Formula, Symmetry, Case, Method, Mean Te 3d5/2 binding energy with a core hole [eV], Range of the Te 3d5/2 binding energies over the sites [eV]
SbTe3, R-3m, element: Te, "r²SCAN, with a core hole", 572.70, 1.80
ScPt2Te6, P-3m1, element: Te, "r²SCAN, with a core hole", 572.44, 1.39
Tl9Te7, I4/m, element: Te, "r²SCAN, with a core hole", 572.12, 1.42
In2Tl2Te3, R-3m, element: Te, "r²SCAN, with a core hole", 573.05, 1.42